Calculated properties

We ran AM05 on La$_{3}$SnO in Pm-3m, No. 221 and found that its density of states within about 0.2 eV of the Fermi level is 0.863 states/eV per atom.
When FeGaSi in F-43m, No. 216 (cell parameters taken from FeGaGe) is calculated with PBEsol, the density of states within about 0.2 eV of the Fermi level is 0.842 states/eV per atom, the mean Fermi velocity is 4.148 10⁵ m/s and the largest spin moment on one atom is 0.000 μB.
We ran LDA on CdSbP in I2$_{1}$2$_{1}$2$_{1}$, No. 24 and found that its density of states within about 0.2 eV of the Fermi level is 0.012 states/eV per atom.
We ran HSE06 on HfMoP in P-62m, No. 189 and found that its density of states within about 0.2 eV of the Fermi level is 0.273 states/eV per atom.
We ran r²SCAN on Nb$_{2}$W$_{5}$ in R-3m, No. 166 and found that its density of states within about 0.2 eV of the Fermi level is 0.388 states/eV per atom.
We ran r2SCAN+SOC on Lu$_{4}$Ir$_{2}$AgAuC$_{2}$ in I4/mmm, No. 139 (shear strain of +3.38% between the [100] and [001] directions) and found that its density of states within about 0.2 eV of the Fermi level is 0.248 states/eV per atom.
When rocksalt GaTe (uniaxially strained by -2% along [111]) is calculated with r²SCAN, the density of states within about 0.2 eV of the Fermi level is 0.392 states/eV per atom, the mean Fermi velocity is 11.44 10⁵ m/s, the energy relative to the unstrained cell is 1.596 meV/atom and the uniaxial stress, positive in tension is -1.169 GPa.
We ran HSE06 on In$_{3}$P$_{2}$As in P-3m1, No. 164 (uniaxially strained by -0.5% along [0001]) and found that its density of states within about 0.2 eV of the Fermi level is 0.378 states/eV per atom.
When NiTe in R3m, No. 160 is calculated with r2SCAN+SOC, the density of states within about 0.2 eV of the Fermi level is 0.545 states/eV per atom.
We ran HSE06 on MgAl in Cmcm and found that its density of states within about 0.2 eV of the Fermi level is 0.387 states/eV per atom.
When Hf$_{3}$Te$_{2}$ in I4/mmm, No. 139 (uniaxially strained by +4.5% along [100]) is calculated with rVV10, the density of states within about 0.2 eV of the Fermi level is 0.546 states/eV per atom, the energy relative to the unstrained cell is 14.18 meV/atom and the uniaxial stress, positive in tension is 4.121 GPa.
We ran AM05 on TiNbVW in F-43m, No. 216 and found that its density of states within about 0.2 eV of the Fermi level is 1.632 states/eV per atom and its mean Fermi velocity is 3.912 10⁵ m/s.
We ran PBEsol on Sn2AsS in R-3m (-1.2% uniaxial strain along [11-20]) and found that its density of states within about 0.2 eV of the Fermi level is 0.518 states/eV per atom, its mean Fermi velocity is 6.798 10⁵ m/s, its energy relative to the unstrained cell is 0.318 meV/atom and its uniaxial stress, positive in tension is -0.513 GPa.
When AgAl$_{5}$ in P-3m1, No. 164 is calculated with r2SCAN+SOC, the density of states within about 0.2 eV of the Fermi level is 0.361 states/eV per atom.
When SrAu$_{2}$Al in R-3m, No. 166 is calculated with MS-PBEl, the density of states within about 0.2 eV of the Fermi level is 0.435 states/eV per atom and the mean Fermi velocity is 7.777 10⁵ m/s.
We ran LDA on Ta$_{7}$Ir in Pm-3, No. 200 and found that its density of states within about 0.2 eV of the Fermi level is 0.844 states/eV per atom.
We ran HSE06 on Ti4CN3 in I4/mmm and found that its density of states within about 0.2 eV of the Fermi level is 0.235 states/eV per atom.
When Mg$_{4}$IrPtAl$_{2}$ in P-6m2, No. 187 is calculated with SCAN+rVV10, the density of states within about 0.2 eV of the Fermi level is 0.415 states/eV per atom.
When ScZn$_{5}$ in F-43m, No. 216 is calculated with PBEsol, the density of states within about 0.2 eV of the Fermi level is 0.426 states/eV per atom, the elastic constant C11 is 80.19 GPa, the elastic constant C12 is 92.67 GPa and the elastic constant C44 is 40.95 GPa.
When Re$_{5}$Ga in Cmmm, No. 65 ((100) in-plane biaxial strain of +1.5%) is calculated with r²SCAN, the density of states within about 0.2 eV of the Fermi level is 0.911 states/eV per atom, the energy relative to the unstrained cell is 7.803 meV/atom and the mean in-plane stress, positive in tension is 5.483 GPa.
Measurements on MnSe2 (cubic, Pa-3) find an ordered moment of 5 μB (for Mn, 4.2 K). We ran HSE06 on 1T-MnSe$_{2}$ and found that its density of states within about 0.2 eV of the Fermi level is 0.239 states/eV per atom, its spin polarisation near the Fermi level is 93.07 % and its largest spin moment on one atom is 3.779 μB.
We ran r²SCAN on Ta$_{2}$Co$_{3}$Al in Cmmm, No. 65 and found that its density of states within about 0.2 eV of the Fermi level is 0.857 states/eV per atom.
We ran r²SCAN on HfPd2 in P6/mmm and found that its density of states within about 0.2 eV of the Fermi level is 0.743 states/eV per atom and its mean Fermi velocity is 5.511 10⁵ m/s.
When Mg3Sc3Zn2Al in P-62m (on the lattice of Mg3Y3Zn2Al) is calculated with r²SCAN, the density of states within about 0.2 eV of the Fermi level is 0.564 states/eV per atom.